Formula & Case & Method & Remark & ¹¹⁵In isotropic hyperfine constant [MHz] & Anisotropic ¹¹⁵In hyperfine interaction constant b (A∥ = a + 2b) [MHz] \\
\hline
cubic In₂O₃ & N–Al complex (NO–AlIn), charge 0, spin 1/2, on the In site with 6 O at a mean 2.18 Å, about C1 symmetry, nucleus: In with 1 N at 2.16 Å and 5 O at 2.16 to 2.24 Å, 2.16 Å from the atom with the most spin & PBEsol on HSE06 geometries & the isotropic part lacks core polarization & -205 & -0.47 \\